AlBP2 (C2/m)
functional: rev-vdW-DF2
a: 10.80 angstrom
cell length b: 3.264 angstrom
lattice constant c: 7.233 angstrom
D_calc: 2.833 g/cm^3
mean NN distance: 2.003 angstrom
interaxial angle β in the conventional cell: 113.5 deg

Hf3Zr3N4 (Cm)
functional: DFT (PBEsol)
a: 15.64 angstrom
cell length b: 3.211 angstrom
lattice constant c: 5.561 angstrom
D_calc: 10.36 g/cm^3
mean NN distance: 2.254 angstrom
interaxial angle β in the conventional cell: 96.83 deg

cadmium gallium selenide (C2)
functional: DFT (PBEsol)
a: 8.103 angstrom
cell length b: 10.77 angstrom
lattice constant c: 5.731 angstrom
D_calc: 5.327 g/cm^3
mean NN distance: 2.453 angstrom
expt.: CdGa2Se4 (defect chalcopyrite, I-4): density = 5.32 g/cm³

V10BGe6 (P-31m)
functional: DFT (PBE)
a: 7.301 angstrom
lattice constant c: 4.946 angstrom

TlSbPF (R3m), -0.75% uniaxial strain along [1-100]
functional: rev-vdW-DF2
a: 3.843 angstrom
lattice constant c: 22.23 angstrom
D_calc: 6.561 g/cm^3
mean NN distance: 2.599 angstrom
minimum first-shell distance around F: 2.574 angstrom
maximum distance from F to its first-shell neighbors: 2.576 angstrom

CsTlNb2O7 (P4/mmm), at 2 GPa
functional: DFT (PBEsol)
a: 3.832 angstrom
lattice constant c: 11.25 angstrom
D_calc: 6.381 g/cm^3
mean NN distance: 2.099 angstrom
minimum first-shell distance around Nb: 1.777 angstrom
maximum distance from Nb to its first-shell neighbors: 1.963 angstrom

alpha-gallium oxide (R-3c), P = 3 GPa
functional: DFT (PBEsol)
a: 4.978 angstrom
lattice constant c: 13.37 angstrom
D_calc: 6.510 g/cm^3
mean NN distance: 1.921 angstrom
minimum first-shell distance around O: 1.921 angstrom
maximum distance from O to its first-shell neighbors: 2.068 angstrom
expt.: Ga2O3 (α (corundum type), R-3c) at ambient pressure: a = 4.979, c = 13.429 Å (297 K, X-ray diffraction); Ga2O3 (α, R-3c) at ambient pressure: density = 6.4 g/cm³

KYSn2O6 (P4/mmm)
functional: DFT (PBE)
a: 4.059 angstrom
lattice constant c: 8.192 angstrom
D_calc: 5.678 g/cm^3
mean NN distance: 2.194 angstrom